Computed values

Within r2SCAN meta-GGA, the Al3Ru4Ti (101) surface in I4/mmm, #139 (outermost layer Ru, subsurface Ti and, on the other side, outermost layer Al, subsurface Ru, Al, Ru and Al) is found to have a mean surface energy of 2.91 J/m² and a mean tensile surface stress averaged over directions of 2.5 N/m.
the InHfCu2 (111) surface in Fm-3m, #225 (outermost layer a half-occupied layer of In, subsurface Cu) was studied in r2SCAN meta-GGA, where its tensile surface stress averaged over directions equals 2.5 N/m.